DFT-r2SCAN predicts that the (33-1) surface of GaAl2As3 (space group Cc) has a surface energy of 0.81 J/m².